- BaSrTe2 in R-3m: MACE-MPA-0 (machine-learned potential) volume 41.0 Å³/atom
- WNbC2 in R3m: HSE12s+SOC density of states within about 0.2 eV of the Fermi level 0.308 states/eV per atom, mean Fermi velocity 5.725 10⁵ m/s
- Lu2In2S in R-3m, rhombohedral, on the lattice of Sc2In2S: HSE calculated band gap 0.00 eV
- SrZrN2 in R-3m, rhombohedral: M06-SX calculated band gap 1.33 eV